1. Os-Al compound OsAl (Pm3̄m, #221), unsupported nanowire of diameter 0.81 nm with its axis along [111], made, 20 atoms per repeat, as Al10Os10: r2SCAN share of the bulk's bonds lost in the ideal cut (bonds of up to 3.12 Å) 31 %, share of undercoordinated atoms in the ideal cut 80 %